Simulation summary

Calculations on O interstitial near the o-Hf0.5Zr0.5O2(100)/a-SiO2 interface (0.4 Å into the orthorhombic Hf0.5Zr0.5O2 from interface 2, bonded to 1 Hf + 1 Si + 1 Zr at charge +2, bonded to 1 Hf + 1 Si + 1 Zr at charge -2) with DFT (r2SCAN) (remark: one site in one model; shallow levels aren't counted; its rebonding leaves an atom further out short of a bond; the defect moves or rebonds away from this site; its depth differs with its charge) yield a stable charge state (EF at VBM of orthorhombic Hf0.5Zr0.5O2) of 2 e and a thermodynamically stable charge state at EF = E_CBM of orthorhombic Hf0.5Zr0.5O2 of -2 e. Calculations on an interfacial O-vacancy–NH complex at the orthorhombic Hf0.5Zr0.5O2(100)/amorphous Al2O3 interface (z = 0.0 Å into amorphous Al2O3, with z = 0 at interface 1) with DFT (r2SCAN) (remark: one site in one model; shallow levels aren't counted; the passivant doesn't stay bonded at the defect; a more oxidized form may be more stable) yield a stable charge state (EF at VBM of orthorhombic Hf0.5Zr0.5O2) of 4 e and a thermodynamically stable charge state at EF = E_CBM of orthorhombic Hf0.5Zr0.5O2 of 0.00 e.